Computed values

According to PBE, monoclinic Cs1 Ge1 I3 (space group P21/m, No. 11) has a formation energy of -0.97 eV/atom.
At the PBE level, trigonal Cd1 Mg2 Sb2 (space group P-3m1, No. 164) shows a formation energy of -0.20 eV/atom.
At the PBEsol level, monoclinic Al2 S3 (space group Cc, No. 9) shows a formation energy of -1.06 eV/atom. Experimentally, Al2 S3 (P61) has a formation enthalpy of -172.9 kcal/mol (298 K, combustion microbomb calorimetry).
According to PBEsol, monoclinic Hf2 Mo1 O8 Ti1 (space group Cm, No. 8) (remark: doubtful: a missing or small moment may come from starting with too little spin, or none) has a formation energy of -2.98 eV/atom.